First-principles data

formula & space group & system & method & remark & result \\
\hline
half-Heusler ScPdSb & - & - & r2SCAN & without LO-TO splitting & top optical phonon 214 cm⁻¹ \\
RhPt2Zn & Cmmm, no. 65 & (001) plane strained biaxially by -3% & HSE06 & - & density of states within about 0.2 eV of the Fermi level 0.558 states/eV per atom; mean Fermi velocity 6.039 10⁵ m/s; energy relative to the unstrained cell 30.80 meV/atom; mean in-plane stress, positive in tension -12.84 GPa \\
In2Al2Te5S & Cm, no. 8 & - & r2SCAN+D3(BJ) & - & highest zone-centre vibration of the computed cell 395.0 cm⁻¹ \\
Hf3S2Se3Te & P3m1, no. 156 & - & optB88-vdW & - & density of states within about 0.2 eV of the Fermi level 0.190 states/eV per atom \\
Ti2AlN & P63/mmc, no. 194 & [1-100] axis strained by +2%, remaining dimensions unchanged & HSE06 & - & density of states within about 0.2 eV of the Fermi level 0.360 states/eV per atom; energy relative to the unstrained cell 5.537 meV/atom; uniaxial stress, positive in tension 6.726 GPa \\
KNaSbH & P3m1, no. 156 & - & vdW-DF2 & - & calculated smallest direct gap 0.967 eV \\
AlBAsSb & Pmm2, no. 25 & (001) plane strained biaxially by -1% & PBEsol & - & density of states within about 0.2 eV of the Fermi level 0.104 states/eV per atom; energy relative to the unstrained cell 1.924 meV/atom; mean in-plane stress, positive in tension -1.408 GPa \\
SrCuTeF & P4/nmm, no. 129 & +1.2% axial strain in the [100] direction & HSE06 & - & calculated band gap 2.48 eV \\